DFT results

Calculations on a (0 0 1)-oriented WSi2 surface (Fddd) with r2SCAN meta-GGA yield an E_surf of 1.9 J/m².
Calculations on HfSnO4 (P21/c) with r2SCAN meta-GGA yield a formation energy of -2.8 eV per atom.